According to HSE06 ΔSCF, a Si atom (bonded to 3 O at 1.59 to 1.65 Å and 1 N at 1.72 Å; 3.5 Å from the defect's centre; 1.7 Å into the amorphous SiO2 from the interface at the Si face (0001) of 4H-SiC) at interstitial H (charge +1; 1.4 Å into the amorphous SiO2 from the interface at the Si face (0001) of 4H-SiC) in a stack of nitrided SiO2 on the polar faces of 4H-SiC (remark: atoms' shifts narrowly missed their lab check; one small model of the interface; the frozen core made Si's shifts 12% too large in test molecules; includes this model's interface dipole) has a core-level Si 2p binding-energy shift (relative to the mean line inside the 4H-SiC without the defect) of 2.40 eV.